HfO₂ in the tetragonal P42/nmc phase with 6.25% tin substitution on the cation sublattice, clamped to the polar phase's (111) plane at 0% biaxial strain, in its own lowest orientation, one quasi-random Hf30Sn2O64 cell
functional: HSE06 on r2SCAN+rVV10 geometries
remark: the same calculation in r2SCAN+rVV10 missed its lab check
energy relative to the polar orthorhombic Pca2_1 film: 63.7 meV per formula unit